First-principles data

Crystal & Space group & System & Method & Remark & Formation energy [eV] \\
\hline
zirconium titanium tungsten silicide ZrTiW$_2$Si$_8$ & C222 & neutral antisite Zr on the W sublattice, supercell size: 24 atoms, reference: pure elements & PET-MAD-S 1.6 (machine-learned potential) & - & -1.04 \\
niobium cobalt germanide NbCoGe & F$\bar{4}$3m & neutral native Co interstitial, supercell size: 48 atoms, reference: pure elements & PBEsol & - & 1.48 \\
lead cadmium sulfide Pb$_2$CdS$_3$ & Immm & neutral S vacancy (site 2 of 2), supercell size: 30 atoms, reference: pure elements & PET-OMAD-S (machine-learned potential) & - & 2.11 \\
Co$_3$CuAl$_4$ intermetallic & P4/mmm & neutral Co vacancy (site 2 of 2), supercell size: 32 atoms, reference: pure elements & LDA & doubtful: it includes the strain energy of another functional's geometry & 1.48 \\
GaAl7N8 & Amm2 & neutral N vacancy (site 1 of 6), 48-atom cell, from the pure elements & PET-OMat-S (machine-learned potential) & - & 3.44 \\
Cs2SeS2 & Cmc21 & neutral Cs interstitial, 40-atom cell, from the pure elements & r2SCAN+rVV10 & doubtful & 0.79 \\
K2YSbTe4 & P2/m & neutral Sb-on-Y antisite, 32-atom cell, from the pure elements & TM & doubtful: it includes the strain energy of another functional's geometry & 3.70 \\
cadmium mercury zinc sulfide CdHg$_3$Zn$_2$S$_6$ & P3m1 & neutral S vacancy (site 6 of 6), supercell size: 36 atoms, reference: pure elements & optB88-vdW & doubtful: it includes the strain energy of another functional's geometry & 1.91 \\
W$_3$Mo$_2$S$_5$Se$_5$ & Cm & neutral antisite S on the Se sublattice (site 2 of 5), supercell size: 30 atoms, reference: pure elements & HSE06+D3(BJ) & doubtful: it includes the strain energy of another functional's geometry & -0.33 \\
HfTi$_3$C$_2$Si$_2$ & Pm & neutral Ti vacancy (site 3 of 3), supercell size: 32 atoms, reference: pure elements & TM & doubtful: it includes the strain energy of another functional's geometry & 4.78 \\
Sn$_4$S$_3$Se$_2$Te$_3$ & P3m1 & neutral Sn vacancy (site 2 of 4), supercell size: 36 atoms, reference: pure elements & r2SCAN+D3(BJ) & doubtful: a reported test of magnetic order or of stability may not show what is said of it & 0.43 \\
calcium magnesium selenide Ca$_4$MgSe$_5$ & R$\bar{3}$m & neutral Se vacancy (site 3 of 3), supercell size: 40 atoms, reference: pure elements & optB88-vdW & doubtful: it includes the strain energy of another functional's geometry & 4.58 \\
InGa3P3As & R3m & neutral Ga vacancy (site 1 of 3), 32-atom cell, from the pure elements & PET-OMAD-S (machine-learned potential) & - & 1.75 \\
Nb$_3$Cr intermetallic & Fm$\bar{3}$m & neutral antisite Nb on the Cr sublattice, 32-atom simulation cell, Nb-rich chemical potentials & PET-MAD-S 1.6 (machine-learned potential) & - & 0.17 \\
AlPS4 & C2/m & neutral P interstitial, 48-atom cell, from the pure elements & HSE06+D3(BJ) & doubtful: it includes the strain energy of another functional's geometry & 2.34 \\
SrAuP & I-4m2 & neutral O interstitial, 30-atom cell, from the pure elements & PBEsol & - & -2.74 \\